[r²SCAN+rVV10] P63/mmc Ho(0001) on Ia-3 Dy2O3(110), fit 2: shortest interatomic distance across the interface = 2.14 Å, interface dipole Δ = 2.32 eV
[r²SCAN+rVV10] Pm-3m PdCu3(100) on P-1 HfZrO4(001) [baddeleyite (001)]: shortest interatomic distance across the interface = 1.94 Å, interface dipole Δ = 0.480 eV
[r²SCAN+rVV10] I-4 Ni3P(110) on F-43m SiC(110): shortest interatomic distance across the interface = 1.91 Å, interface dipole Δ = -0.296 eV
[r²SCAN+rVV10] Fm-3m Ag(111) on I41/a SrMoO4(112): shortest interatomic distance across the interface = 2.31 Å, interface dipole Δ = 0.394 eV
[r²SCAN+rVV10] Yb₃Si₅ (101̄0)/hexagonal cadmium sulfide (101̄0): shortest interatomic distance across the interface = 2.65 Å, interface dipole Δ = -1.96 eV
[r²SCAN+rVV10] thorium mononitride (100)/BaCu₂S₂ (100): shortest interatomic distance across the interface = 1.93 Å, interface dipole Δ = -1.40 eV
[r²SCAN+rVV10] gold (110)/rhodium(III) sulfide (100), fit 2: shortest interatomic distance across the interface = 2.36 Å, interface dipole Δ = -0.101 eV
[r²SCAN+rVV10] nickel monoaluminide (110)/zirconium triselenide (001): shortest interatomic distance across the interface = 2.43 Å, interface dipole Δ = -0.0242 eV
[r²SCAN+rVV10] Mo₃Ge (100)/ruthenium diantimonide (101): shortest interatomic distance across the interface = 2.64 Å, interface dipole Δ = -0.802 eV
[r²SCAN+rVV10] indium phosphide (111)A/antimony telluride (0001), fit 2: shortest interatomic distance across the interface = 2.45 Å, interface dipole Δ = 0.183 eV
[r²SCAN+rVV10] silver (100)/LaCuO₂ (011̄2): shortest interatomic distance across the interface = 2.32 Å, interface dipole Δ = 1.36 eV
[r²SCAN+rVV10] ScPt (110)/potassium hydride (100), fit 2: shortest interatomic distance across the interface = 2.07 Å, interface dipole Δ = 2.84 eV